DFT results

Nb<sub>3</sub>TaC<sub>2</sub>N<sub>2</sub> [No. 12], biaxially strained by +4.5% in the (100) plane
functional: DFT (PBE)
volume: 12 Å³/atom

NiAgAsCl [No. 160], biaxially strained by -1.5% in the (0001) plane
functional: PET-MAD-S 1.6 (machine-learned potential)
volume: 18 Å³/atom

CuTi [No. 166]
functional: MACE-MPA-0 (machine-learned potential)
elastic constant C11: 160.0 GPa
elastic constant C12: 103.3 GPa
elastic constant C13: 95.83 GPa
elastic constant C33: 184.8 GPa
elastic constant C44: 41.31 GPa

HfMg<sub>4</sub>SiO<sub>8</sub> [No. 12], pressurized to 12 GPa
functional: r2SCAN meta-GGA
remark: doubtful
hole mass (harmonic mean over directions): 3.281 m_e

SnHgCu<sub>2</sub>S<sub>4</sub> [No. 82]
functional: SevenNet-0 (machine-learned potential)
energy of formation: -0.3 eV/atom

Mg<sub>3</sub>PSb [No. 156]
functional: PET-MAD-S 1.6+D3(BJ) (machine-learned potential)
bulk modulus: 53 GPa

β-quartz silicon dioxide
functional: GW (G0W0@PBE)
calculated band gap: 8.6 eV
experiment: SiO2 (quartz, P3121): band gap 9.0 eV (approximate)

NbTaLi<sub>2</sub>O<sub>6</sub> [No. 148]
functional: DFT (PBE)
mean electron mass: 0.63 m_e

In2SSeTe, 2D slab
functional: DFT-LDA
remark: doubtful
work function: 5.9 eV

AlTi<sub>2</sub>C MAX phase
functional: LDA (VWN)
density of states within about 0.2 eV of the Fermi level: 0.354 states/eV per atom

Al<sub>12</sub>CuAgIr<sub>2</sub> [No. 156], pressurized to 5 GPa
functional: PET-MAD-S 1.6 (machine-learned potential)
volume: 15 Å³/atom

GaFe<sub>8</sub>Nb<sub>3</sub> [No. 156]
functional: DFT (PBE)
largest spin moment on one atom: 1.530 μB